DFT results

formula, space group, case, method, result
Sc4Pd4SnPb, P4/mbm, -, r2SCAN meta-GGA, DOS near EF (about ±0.4 eV) 0.480 states/eV per atom; relative energy E_rel (reference: P4/m ordering) 1.922 meV per atom
Sc8In2AlGa, Imm2, "under biaxial strain of +4.5% in the (100) plane, other dimensions fixed", HSE06 hybrid DFT, DOS near EF (about ±0.4 eV) 0.890 states/eV per atom